trigonal InGaN2 (P3m1, no. 156)
functional: vdW-DF-C09
remark: without LO-TO splitting
top optical phonon: 637 cm⁻¹

monoclinic YAlGa2N4 (Cm, no. 8)
functional: DFT (PBE)
remark: without LO-TO splitting
top optical phonon: 644 cm⁻¹

trigonal Al2NP (P3m1, no. 156), ε_biax = +1.2% in the (10-10) plane
functional: DFT (PBEsol)
remark: without LO-TO splitting
top optical phonon: 626 cm⁻¹

InS, two-dimensional (2D) nanosheet, in-plane uniaxial ε = +0.75%, ⊥ shortest lattice translation
functional: PET-OMAD-S (machine-learned potential)
remark: without LO-TO splitting
top optical phonon: 287 cm⁻¹

rhombohedral BaGeF6 (R-3m, no. 166), (0001) plane strained biaxially by +2.4%, remaining dimensions unchanged
functional: WC
remark: without LO-TO splitting
top optical phonon: 559 cm⁻¹

rhombohedral YAlPAs (R3m, no. 160)
functional: PET-OMat-S (machine-learned potential)
remark: without LO-TO splitting
top optical phonon: 331 cm⁻¹

cubic Cs2FeCdGe6N6 (Fm-3m, no. 225)
functional: MACE-MPA-0 (machine-learned potential)
remark: without LO-TO splitting
top optical phonon: 960 cm⁻¹

orthorhombic Mg2ZnO3 (Immm, no. 71), (010) plane strained biaxially by -2.4%, remaining dimensions unchanged
functional: DFT (PBEsol)
remark: without LO-TO splitting
top optical phonon: 536 cm⁻¹